Computed values

MoNbS3Se [P-6m2] / SCAN (remark: doubtful: the average over energy may be far from the value at the Fermi level itself, and can even change the other way) / average DOS within approximately ±0.4 eV of the Fermi level 0.351 states/eV per atom
In4AlGaS6, nanosheet / DFT-PBE (remark: doubtful) / ionization potential (IP) 6.40 eV
Li2PdIn [F-43m], at p = 5 GPa / DFT-PBE / average DOS within approximately ±0.2 eV of the Fermi level 0.359 states/eV per atom / Fermi-surface average of v_F 9.180 10⁵ m/s
GeSi2O6 [C2], uniaxial strain ∥ [001]: -2.4% / DFT-PBE (remark: doubtful) / orientationally averaged effective hole mass (harmonic average) 3.266 mₑ
LuYAu6 [R-3m] / DFT-PBEsol / average DOS within approximately ±0.2 eV of the Fermi level 0.415 states/eV per atom
CdZn5S5Se [P3m1] / Stillinger-Weber (force field) / VRH shear modulus G 31.74 GPa / isotropic Young's modulus in the Voigt–Reuss–Hill (VRH) scheme 84.22 GPa / C11 124.7 GPa / C12 57.74 GPa / C13 57.60 GPa / C33 134.7 GPa
VWO5 [I4mm], using the IrWO5 cell parameters / DFT-PBE / average DOS within approximately ±0.2 eV of the Fermi level 0.359 states/eV per atom
WCrGe2Si2 [Amm2] / DFT-PBE / lattice parameter a 4.570 Å / cell parameter along the b axis 4.574 Å / unit-cell parameter c 7.961 Å / ρ_calc 8.727 g/cm³ / nearest-neighbor distance averaged over all atoms 2.590 Å / shortest bond length from W to its first coordination sphere 2.603 Å